compound, space group, experimental value, theory, formation energy from the elements [eV/atom]
Lu₇HfW₁₁SbO₄₈, P1, -, DFT (r2SCAN), -2.8
W₂MoO₉, P-1, -, r2SCAN+U, -2.1
ZnSnBrF₃, R3m, -, r2SCAN+rVV10, -2.1
LaB₃C₃, Pm-3n, -, DFT (r2SCAN), -0.1
BaLa₂O₄, Fd-3m, -, r2SCAN+rVV10, -3.4
Be₃BN₃, P6₃/mmc, -, DFT (r2SCAN), -1.1
Co₁₆MoO₄(TeO₆)₄(TeO₃)₃, P1, -, r2SCAN+U+rVV10, -1.3
Ta₃CoGe₂C, Fd-3m, -, DFT (r2SCAN), -0.4
V₂W₃O₁₂, Cmm2, -, DFT (r2SCAN), -2.3
ScIn₃O₆, R-3, -, r2SCANh, -2.3
Cs₂Cu₂SnS₄, Ibam, -, r2SCAN+rVV10, -0.9
γ-manganous sulfide, -, "MnS (alabandite, Fm-3m): formation enthalpy = -49 kcal/mol (298 K)", DFT (r2SCAN), -1.1
LiBiS2, I41/amd, -, r2SCAN+rVV10, -0.9
NiHg₄, Im-3m, formation enthalpy = -0.0208 eV/atom, r2SCAN+rVV10, 0.0
silver tantalate, R-3, -, hybrid DFT (HSE06), -2.1
Pd6AuAl, Cmcm, -, DFT (r2SCAN), -0.4